compound & space group & method & remark & result \\
\hline
Hf2Te(100) [C2/m]/MoO2(10-1) [P21/c] interface & - & r²SCAN+rVV10 & - & ideal work of separation 2.45 J m⁻²; minimum atom–atom distance between film and substrate 2.01 Å; Φ(Hf2Te) − Φ(MoO2) -0.687 eV \\
F-43m BeTe(111)B on P-421m BaS3(101) & - & r²SCAN+rVV10 & - & ideal work of separation 0.721 J m⁻²; minimum atom–atom distance between film and substrate 2.01 Å; dipole potential step across the interface 1.98 eV \\
KTaO3/La0.5Bi0.5Ga0.75Sc0.25O3 heterostructure on AgNbO3(001) & - & a dielectric-dependent hybrid+SOC & - & valence band offset of KTaO3 with respect to La0.5Bi0.5Ga0.75Sc0.25O3 -0.743 eV; calculated energy gap of KTaO3 3.83 eV; calculated energy gap of La0.5Bi0.5Ga0.75Sc0.25O3 3.96 eV \\
La(0001) [P63/mmc] on Zn2SnO4(001) [Imma] [spinel (100)] & - & r²SCAN+rVV10 with HSE06 band edges & this method failed a lab check: a barrier's change between two metals on one substrate & Schottky barrier height for electrons -0.197 eV; Schottky barrier height for holes 3.01 eV \\
SrTa2O6(100) [Pnma]/BiFeO3(11-20) [R3c] interface & - & r²SCAN+rVV10 & - & ideal work of separation 2.31 J m⁻²; minimum atom–atom distance between film and substrate 1.91 Å; dipole potential step across the interface -0.239 eV \\
In0.1875Ga0.8125Sb/Al0.6875Ga0.3125As0.4375Sb0.5625 heterostructure on GaSb(001) & - & HSE06+SOC & - & conduction band offset of Al0.6875Ga0.3125As0.4375Sb0.5625 with respect to In0.1875Ga0.8125Sb 0.257 eV; valence band offset of In0.1875Ga0.8125Sb with respect to Al0.6875Ga0.3125As0.4375Sb0.5625 0.503 eV; calculated energy gap of In0.1875Ga0.8125Sb 0.425 eV; calculated energy gap of Al0.6875Ga0.3125As0.4375Sb0.5625 1.19 eV \\
ZnGeAs2(100) [I-42d]/Si(110) [Fd-3m] interface, coincidence cell 3 & - & r²SCAN+rVV10 & - & ideal work of separation 1.82 J m⁻²; minimum atom–atom distance between film and substrate 2.38 Å; dipole potential step across the interface -0.777 eV \\
Rb2S3(010) [Cmc21]/Cu2ZnSnS4(100) [I-4] interface, coincidence cell 2 & - & r²SCAN+rVV10 & - & ideal work of separation 0.639 J m⁻²; minimum atom–atom distance between film and substrate 2.07 Å; dipole potential step across the interface -1.13 eV \\
Y3Cu4Si4 (114) surface & Immm & r2SCAN meta-GGA & - & surface energy γ 1.51 J m⁻² \\
TaGe2–InAlAs2(001) interface & - & r2SCAN meta-GGA & - & specific interface energy γi 1.13 J m⁻² \\
Im-3m Nb(110) on R-3m B6As(10-11), fit 3 & - & r²SCAN+rVV10 & - & minimum atom–atom distance between film and substrate 2.43 Å; dipole potential step across the interface -0.636 eV \\
Zn(10-10) [P63/mmc]/KInTe2(110) [I4/mcm] interface & - & r²SCAN+rVV10 & - & minimum atom–atom distance between film and substrate 2.90 Å; dipole potential step across the interface 1.48 eV \\